Computed values

Compound & Symmetry & System & Theory & Remark & Result \\
\hline
low-density amorphous InGaZnO4 (5.53 g/cm³) & - & Ga atom (bonded to 5 O; 3.69 Å from the defect) at interstitial H (charge -1; as a hydroxyl; nearest metals Zn at 2.3 Å, Zn at 2.4 Å, Ga at 3.0 Å, In at 3.0 Å and Zn at 3.0 Å) & HSE06 on r²SCAN geometries & such values missed their lab check; a learned potential made the glass; metals trap two of the electrons, and in HSE06 such forms are almost never as stable as charge +1; includes a lasting rearrangement of the glass & quadrupole interaction constant C_Q of the ⁷¹Ga nucleus -6.2 MHz \\
epitaxial Rh strained to the in-plane lattice of Ta(110) & - & - & RPBE & the same calculation in r2SCAN+rVV10 missed its lab check on wetting & layer 1 addition energy per atom, relative to the equilibrium bulk metal (negative: wets) -0.89 eV; energy change per atom on transferring metal from its unstrained bulk to monolayer 2 0.71 eV; energy change per atom on transferring metal from its unstrained bulk to monolayer 3 0.20 eV; energy per unit area to cover the bare substrate with one monolayer taken from the bulk metal -1.81 J m⁻²; adsorption energy per atom of the first monolayer, free-atom reference (positive = exothermic) 5.88 eV; burial energy per atom of the first monolayer, below the substrate's top layer 0.46 eV \\
10-cation-layer rutile (P42/mnm) TiO2(100) slab in vacuum & - & uncovered surfaces & LDA on r²SCAN+rVV10 geometries & not checked against measurements; these methods wrongly put other TiO2 phases below rutile & relative energy with respect to the bulk rutile phase (P42/mnm) 181.9 meV per cation \\
bare W(110) & - & tetrakis(dimethylamido)hafnium adsorbed on a full inhibitor layer of p-toluidine (bound by toluidine → C7H8N* + ½ H2; 2.0 per nm²), 1.48 nm² cell & transition-state theory on optB88-vdW//r²SCAN+rVV10 & not checked against measurements; with estimated vibrations & Arrhenius activation energy of molecular desorption at 250 °C 1.01 eV; base-10 logarithm of the rate constant for desorption of the intact molecule in s⁻¹ at 150 °C 7.1; base-10 logarithm of the rate constant for desorption of the intact molecule in s⁻¹ at 250 °C 9.4; base-10 logarithm of the rate constant for desorption of the intact molecule in s⁻¹ at 350 °C 10.9 \\
amorphous indium gallium oxide with an atomic In:Ga ratio of 1:2 & - & O atom (neighbours Ga at 1.90 Å (which has 4 O), Ga at 2.06 Å (5 O), Ga at 2.09 Å (5 O), In at 2.32 Å (6 O); 2.08 Å from the defect) at an O vacancy holding one H (charge +1; as H on metal; the missing O was bonded to 1 In and 3 Ga; nearest metals Ga at 2.1 Å, Ga at 2.1 Å, In at 2.2 Å, Ga at 2.4 Å and Ga at 3.2 Å) & DFT (r2SCAN) & such values missed their lab check; a learned potential made the glass & ¹⁷O NMR quadrupolar coupling parameter C_Q 3.27 MHz; asymmetry parameter η of the electric field gradient tensor 0.29 \\
amorphous multicomponent oxide with In, Ga and Zn cations in a mole ratio of 4:2:3 & - & O atom (bonded to 2 In and 1 Ga; 3.15 Å from the defect) at an O vacancy holding two H (charge +2; as one H on metal and a hydroxyl; the missing O was bonded to 2 In and 2 Ga; nearest metals Ga at 1.8 Å, Ga at 2.2 Å, In at 2.4 Å, In at 2.5 Å and Zn at 3.5 Å) & HSE06 on r²SCAN geometries & such values missed their lab check; a learned potential made the glass & ¹⁷O NMR quadrupolar coupling parameter C_Q 5.61 MHz \\
F-covered monoclinic HfO2(-111), 18.3 F atoms/nm² & - & ligand transfer F* + Zn(CH3)2 → CH3* + ZnF(CH3), which hands CH3 to a top Hf atom (originally bonded to 5 F and 3 O), 1.31 nm² supercell & r²SCAN+rVV10 & the starting site has a lower form; the surface is metastable, as it has a lower form & C-Hf separation at the saddle point (bond formed in the reaction) 2.42 angstrom; Zn-F separation at the saddle point (bond formed in the reaction) 2.01 angstrom; zinc-carbon distance in the transition-state geometry, for the bond that breaks 2.18 angstrom; fluorine-hafnium distance in the transition-state geometry, for the bond that breaks 2.02 angstrom; lower bound for the TS imaginary mode (magnitude) 44 cm-1 \\
transition state for MoOF4 + cyclo[OSiH2OSiH2] → MoO(OSiH2OSiH2F)F3 in the gas phase & - & singlet path; second reactant: a molecular model of a siloxane ring of two Si; surface modeled: silica & ωB97X-D3(BJ) & - & bond-forming Si···F distance 1.82 angstrom; Mayer bond order of the developing silicon–fluorine bond 0.57 \\
gas-phase dissociation AlCl(OSiMe3)⁻ → AlCl⁻ + OSiMe3 & - & - & ωB97M-V//ωB97X-D3(BJ) & not checked against measurements & 0 K dissociation energy 5.63 eV \\
Et2Zn on a clean Pt(111) surface & - & coverage 0.94 per nm², reacted: split into ZnC2H5 (on Pt) and C2H5 (on Pt), 1 Zn-C bond opened & r²SCAN+rVV10 & - & Ec^nl contribution to E_ads -0.60 eV \\
gaseous AlMe(SiCl3) & - & name: methyl(trichlorosilyl)aluminium & ωB97M-V//ωB97X-D3(BJ) & not checked against measurements & adiabatic IE 6.54 eV \\
Al3Sc & Pm-3m & Si on Al's site at the superlattice intrinsic stacking fault on (111), with a shift of 1/3[-1-12] & PBEsol on r²SCAN geometries & not checked against measurements & ΔE_seg (site adjacent to the fault plane, nearest position, negative = segregation favored) -0.090 eV \\
amorphous multicomponent oxide with In, Ga and Zn cations in a mole ratio of 1:1:2 & - & O atom (bonded to 1 In and 3 Zn at 2.00 to 2.12 Å), undefected host, quenched structure no. 2 & r²SCAN with semicore states & such values missed their lab check; a learned potential made the glass & ¹⁷O NMR quadrupolar coupling parameter C_Q 4.44 MHz \\
Si-doped polar orthorhombic ZrO2 (Pca2₁) with Si on 6.25% of cation sites & - & unstressed, disorder represented by a single Zr30Si2O64 quasirandom cell & DFT (r2SCAN) & not checked against measurements; the polar phase is strongly distorted; uncertain, as one strain is very soft & BH 176 GPa; Hill average of the shear modulus, μH 65 GPa \\
Si(100) 2×1 with both atoms of every dimer bearing one Cl & - & etch step (*Si)SiCl3 + *Si-Cl → *Si-*Si + SiCl4(g), where the two that stay were already bonded before the step (SiCl4 leaving, with a neighbour's Cl; once the site has reacted with 2 HCl), 1.18 nm² supercell & rev-vdW-DF2//r²SCAN+rVV10 & r2SCAN+rVV10 missed its lab check on barriers; includes the strain of a crowded layer & activation barrier 1.31 eV; reverse activation barrier relative to the adsorbed products 0.67 eV \\
low quartz (SiO2) & - & Cr on the Si site (CrSi), charge 0, spin 1, about C2 symmetry, nucleus: O with 2 Si at 1.61 Å, 3.53 Å from the atom with the most spin, mean of 2 alike & hybrid DFT (HSE06) & - & smallest-magnitude principal value of the ¹⁷O hyperfine tensor -0.37 MHz; intermediate-magnitude principal value of the ¹⁷O hyperfine tensor -0.43 MHz; ¹⁷O HFC principal value Aii (greatest in magnitude) -1.22 MHz; core contribution to the ¹⁷O Fermi contact term 0.05 MHz \\
the intermediate in the aqueous cleavage of the Si-O bond of SiH3-OSiH3 (a cluster model of hydrogen silsesquioxane) by HF2⁻ & - & 3 further explicit waters, etchant at 1 mol/L, associative path; at this point: adduct & ωB97M-V/SMD//B3LYP-D4 & - & Wiberg bond order between the central Si and the leaving O 0.49; net atomic charge of the silicon centre from intrinsic atomic orbitals 1.03 e; IAO charge on the leaving O -1.03 e; Si-F Wiberg bond order (new bond) 0.37 \\
isolated neutral Ca–Ni atom pair & - & most stable electronic state found within the spin-unrestricted approach & scalar-relativistic r²SCAN & - & ⟨S²⟩ at 1.1 Å 0.00; ⟨S²⟩ at 1.2 Å 0.00; ⟨S²⟩ at 1.3 Å 0.00; ⟨S²⟩ at 1.4 Å 0.00; ⟨S²⟩ at 1.5 Å 0.00; ⟨S²⟩ at 1.6 Å 0.00 \\
one Ag atom on free-standing pristine monolayer 1H-MoSe2 & - & where it lands, in a periodic sheet of 81 atoms & r²SCAN+rVV10 & - & HOMO energy relative to the vacuum level on the atom's side -4.36 eV; LUMO level, with the atom-side vacuum level as zero -3.95 eV \\
Nb vacancy on Al-terminated D022 Al3Nb(110) & - & bulk-terminated, minimum-surface-energy termination & DFT (PBEsol) & the same calculation in r2SCAN missed its lab check on pure metals' adatoms; a lower path may exist & migration barrier along [-110] 4.52 eV; E_f + Em, diffusion ∥ [-110], stoichiometric, 300 °C 6.73 eV; migration barrier perpendicular to [-110] 4.52 eV; diffusion activation energy Q = E_f + Em across [-110], stoichiometric crystal at 300 °C 6.73 eV \\
gas-phase dissociation MoCpBr → MoBr + Cp & - & - & ωB97M-V//ωB97X-D3(BJ) & not checked against measurements & BDE(0 K) 3.78 eV \\
an extra Cu atom in amorphous Sc2O3 & - & charge -1, Fermi level at mid-gap, mean over cells' lowest sites & DD-PBE0 on r²SCAN geometries & not checked against measurements; a learned potential made the glass & solution energy relative to a free Cu atom 0.54 eV \\
gas-phase reaction In(triaz) → In + triaz & - & triaz: 1,3-diisopropyltriazenido & PBE0-D3(BJ) & not checked against measurements; spin-orbit coupling is treated only roughly & bond dissociation enthalpy at 298 K 285.6 kJ/mol; ΔS_rxn at 298 K and 1 bar 130 J/(mol K) \\
homogeneous gas reaction in which SiBr4 and SiH2Cl2 swap ligands to yield SiBr3Cl and SiH2BrCl & - & - & PBE0-D3(BJ)//ωB97X-D3(BJ) & not checked against measurements & 298 K reaction enthalpy -0.4 kJ/mol \\